DFT results

InAlGa2O6 (R3) by LDA (remark: doubtful: it includes the strain energy of another functional's geometry) => energy of mixing from InGa3O6 and InAl3O6 in the R3 structure 4.740 meV/atom